DFT results

crystal & symmetry & functional & electron mass (in the ab plane) [m_e] & electron mass (along c) [m_e] \\
\hline
SrAgBiF$_6$ & P4$_2$nm, No. 102 & r²SCAN & 1.8 & 8.0 \\